{"formula": "Co2PtAl", "sg": "Pmmm", "case": "(110) slab, 8.5 Å thin film", "xc": "SevenNet-l3i5 (machine-learned potential)", "surface energy [J/m2]": 1.64}
{"formula": "ordered Zr0.5Ti0.5Si2", "sg": "F222", "case": "(110) slab, 4.3 Å thin film", "xc": "DFT (PBEsol)", "remark": "doubtful: it includes the strain energy of another functional's geometry", "surface energy [J/m2]": 2.00}
{"formula": "hexagonal lanthana", "sg": "P-3m1", "case": "(0001) slab, 18.6 Å thin film", "xc": "RPBE+D3", "remark": "doubtful: it includes the strain energy of another functional's geometry", "surface energy [J/m2]": 0.80}
{"formula": "ordered W0.5Mo0.5", "sg": "Cmmm", "case": "(100) slab, 9.4 Å thin film", "xc": "PET-MAD-S 1.6 (machine-learned potential)", "surface energy [J/m2]": 3.84}